DFT results

According to DFT-r2SCAN, Se4 Tb3 (space group #220) has a ratio of absorption cross-section to particle volume for a small sphere suspended in water at wavelengths of 400 to 700 nm of 4.7 μm²/μm³ and a ratio of absorption cross-section to particle volume for a small sphere suspended in water at wavelengths of 700 to 1350 nm of 10 μm²/μm³.

At the DFT-r2SCAN level, In5 Ni2 Zr4 (space group #10) shows a ratio of absorption cross-section to particle volume for a small sphere suspended in water at wavelengths of 400 to 700 nm of 13 μm²/μm³ and a ratio of absorption cross-section to particle volume for a small sphere suspended in water at wavelengths of 700 to 1350 nm of 4.4 μm²/μm³.

At the DFT-r2SCAN level, Sr2AuAl3 (space group Fmmm) shows a ratio of absorption cross-section to particle volume for a small sphere suspended in water at wavelengths of 400 to 700 nm of 33 μm²/μm³ and a ratio of absorption cross-section to particle volume for a small sphere suspended in water at wavelengths of 700 to 1350 nm of 5.6 μm²/μm³.

According to DFT-r2SCAN, Ag1 Al2 Au6 (space group #12) has a ratio of absorption cross-section to particle volume for a small sphere suspended in water at wavelengths of 400 to 700 nm of 18 μm²/μm³ and a ratio of absorption cross-section to particle volume for a small sphere suspended in water at wavelengths of 700 to 1350 nm of 2.3 μm²/μm³.

According to DFT-r2SCAN, B2 N4 Nd3 (space group #71) has a ratio of absorption cross-section to particle volume for a small sphere suspended in water at wavelengths of 400 to 700 nm of 9.6 μm²/μm³ and a ratio of absorption cross-section to particle volume for a small sphere suspended in water at wavelengths of 700 to 1350 nm of 12 μm²/μm³.

According to r²SCAN+rVV10, Ag2 Br5 Cs2 (space group #123) has a ratio of absorption cross-section to particle volume for a small sphere suspended in water at wavelengths of 400 to 700 nm of 3.6 μm²/μm³ and a ratio of absorption cross-section to particle volume for a small sphere suspended in water at wavelengths of 700 to 1350 nm of 20 μm²/μm³.

At the DFT-r2SCAN level, Ba8PtAu4 (space group R-3m) shows a ratio of absorption cross-section to particle volume for a small sphere suspended in water at wavelengths of 400 to 700 nm of 52 μm²/μm³ and a ratio of absorption cross-section to particle volume for a small sphere suspended in water at wavelengths of 700 to 1350 nm of 7.6 μm²/μm³.

At the DFT-r2SCAN level, Hf1 Ir2 La1 Ta1 (space group #119) shows a ratio of absorption cross-section to particle volume for a small sphere suspended in water at wavelengths of 400 to 700 nm of 15 μm²/μm³ and a ratio of absorption cross-section to particle volume for a small sphere suspended in water at wavelengths of 700 to 1350 nm of 6.2 μm²/μm³.